formula	space group	functional	enthalpy of formation [eV per atom]
Ti2Ni9Sn	P4/mmm	r2SCAN meta-GGA	-0.35
BIr$_{2}$Zn	Cmcm, no. 63	r2SCAN meta-GGA	-0.31
Y5ScCu4	P4/mmm	r2SCAN meta-GGA	-0.16
rhombohedral Y<sub>8</sub>GeP<sub>3</sub>Te<sub>3</sub>	R-3m	r²SCAN+rVV10	-1.57
orthorhombic Fe<sub>3</sub>Co<sub>2</sub>Pt<sub>3</sub>	Immm	r2SCAN meta-GGA	-0.22
NaBiRhO4	Imma	r2SCAN meta-GGA	-1.19
tetragonal CaPd<sub>4</sub>	I4/m	r2SCAN meta-GGA	-0.40
monoclinic CsK<sub>2</sub>AlF<sub>6</sub>	P2<sub>1</sub>/c	r2SCAN meta-GGA	-3.40
monoclinic Fr<sub>2</sub>Tl<sub>3</sub>Pb	C2/c	r2SCAN meta-GGA	-0.17
tetragonal TlAg<sub>2</sub>InSe<sub>4</sub>	I-4	r²SCAN+rVV10	-0.35
hexagonal hafnium tribromide (HfBr<sub>3</sub>)	P6<sub>3</sub>/mcm	r²SCAN+rVV10	-1.48
Fr2TlBr4	I4/mmm	r²SCAN+rVV10	-1.45
SrRuSi	P4/nmm	r2SCAN meta-GGA	-0.65
Ti6InAl	P-6m2	r2SCAN meta-GGA	-0.23
K2MoCl4F2	P-1	r²SCAN+U	-2.10
monoclinic SiAsH	Pm	r²SCAN+rVV10	-0.05
CuFeF6	Fm-3m	r²SCAN+U	-2.09
tetragonal La<sub>2</sub>Pd<sub>4</sub>ZnSn<sub>3</sub>	P-4m2	r2SCAN meta-GGA	-0.82
orthorhombic Sn<sub>3</sub>O<sub>2</sub>F<sub>2</sub>	Pnma	r²SCAN+rVV10	-1.78
monoclinic NaTmBr<sub>4</sub>	P2/m	r²SCAN+rVV10	-2.00
triclinic KGaSi<sub>3</sub>O<sub>8</sub>	P-1	r2SCAN meta-GGA	-2.79
monoclinic CrRu<sub>6</sub>Ir<sub>2</sub>	C2/m	r2SCAN meta-GGA	-0.02
orthorhombic K<sub>2</sub>AgCaBr<sub>5</sub>	Cmc2<sub>1</sub>	r²SCAN+rVV10	-1.75
monoclinic TlCrI<sub>4</sub>	C2/c	r²SCAN+U+rVV10	-0.53
cubic Ce<sub>2</sub>Pa<sub>2</sub>O<sub>7</sub>	Fd-3m	r2SCAN meta-GGA	-3.79
Er5Ni2Te2	Cmcm	r2SCAN meta-GGA	-0.91
orthorhombic Na<sub>2</sub>HgS<sub>2</sub>	Pbca	r2SCAN meta-GGA	-0.93
tetragonal NbMnNi<sub>2</sub>	P4/mmm	r2SCAN meta-GGA	-0.15
triclinic C<sub>4</sub>H<sub>8</sub>AsOPS<sub>2</sub>	P-1	r²SCAN+rVV10	-0.28
trigonal Sc<sub>3</sub>PdPt<sub>2</sub>	P-3m1	r2SCAN meta-GGA	-1.20
MnCu6Ga2	C2/m	r2SCAN meta-GGA	-0.04
GaSi23	Pm-3n	r2SCAN meta-GGA	0.13